PET-OMat-S (machine-learned potential) run on tetragonal SrMg2Cd2 (I4/mmm) finished: elastic constant C11 = 32.21 GPa, elastic constant C12 = 34.44 GPa, elastic constant C13 = 20.42 GPa, elastic constant C33 = 64.40 GPa, elastic constant C44 = 18.91 GPa
MACE-MPA-0 (machine-learned potential) run on tetragonal Rb2CdTiO4 (I-4), on the lattice of K2CdTiO4 (remark: doubtful: it relaxed to a cell whose proportions differ from the given one's by over 8%) finished: elastic constant C11 = 99.89 GPa, elastic constant C12 = 51.71 GPa, elastic constant C13 = 58.24 GPa, elastic constant C33 = 43.69 GPa, elastic constant C44 = 16.05 GPa
MACE-MPA-0 (machine-learned potential) run on V2Cu3 (I4/mmm) finished: elastic constant C11 = 222.4 GPa, elastic constant C12 = 61.05 GPa, elastic constant C13 = 109.2 GPa, elastic constant C33 = 167.1 GPa, elastic constant C44 = 96.13 GPa
r2SCAN meta-GGA run on hexagonal La3Ru2NiSn3 (P-62m) (remark: doubtful: the cell is unstable against strain in DFT) finished: elastic constant C11 = 91.10 GPa, elastic constant C12 = 128.7 GPa, elastic constant C13 = 69.17 GPa, elastic constant C33 = 151.7 GPa, elastic constant C44 = 44.51 GPa
PET-OMAD-S+D3(BJ) (machine-learned potential) run on rhombohedral La3InTe6 (R3m) finished: elastic constant C11 = 34.86 GPa, elastic constant C12 = 34.59 GPa, elastic constant C13 = 33.44 GPa, elastic constant C33 = 67.39 GPa, elastic constant C44 = -6.28 GPa
PET-OMat-S (machine-learned potential) run on rhombohedral WMo2Co (R-3m) finished: elastic constant C11 = 234.7 GPa, elastic constant C12 = 348.8 GPa, elastic constant C13 = 154.9 GPa, elastic constant C33 = 374.0 GPa, elastic constant C44 = -79.97 GPa
CHGNet 0.3.0 (machine-learned potential) run on NiSn (Pm-3m) finished: elastic constant C11 = 81.59 GPa, elastic constant C12 = 74.23 GPa, elastic constant C13 = 75.96 GPa, elastic constant C33 = 73.94 GPa, elastic constant C44 = -20.27 GPa
optPBE-vdW run on cubic CoCuBi (F-43m) (remark: doubtful: the cell is unstable against strain in DFT) finished: elastic constant C11 = 56.00 GPa, elastic constant C12 = 72.59 GPa, elastic constant C44 = -3.60 GPa